Simulation summary

## TbPd5In4 intermetallic (C2/m)
DFT-PBE results
remark: 4f moments left out
magnetic moment per atom: 0.00 μB per atom